Compound & Case & Method & Remark & Oxygen-17 quadrupolar coupling C_Q [MHz] \\
\hline
low-density a-InGaZnO₄ (ρ = 5.53 g/cm³) & O atom (bonded to 3 Ga; 2.47 Å from the defect) at an O vacancy (charge 0; the missing O was bonded to 1 In, 1 Ga and 1 Zn; nearest metals Ga at 1.5 Å, Zn at 1.7 Å, In at 2.1 Å, Ga at 2.8 Å and Ga at 3.3 Å) & LAK on r2SCAN geometries & such values missed their lab check; a learned potential made the glass & 5.14 \\